First-principles data

crystal  space group  method  hull distance [meV/atom]  mass density [g/cc]  SOC-corrected formation energy [eV per atom]
CrS2IO8  C2/m  r2SCAN+U  48  3.23  -1.465